Calculated properties

Calculations on tetragonal OsCoSr2O6 (double counting: following, kelvin: 600) with PBEsol+DMFT at 600 K, paramagnetic yield a largest dynamically screened local magnetic moment along a single axis in the paramagnetic phase (DMFT) of 2.8 Bohr magnetons and a largest single-axis instantaneous local moment from dynamical mean-field theory of 2.84 Bohr magnetons.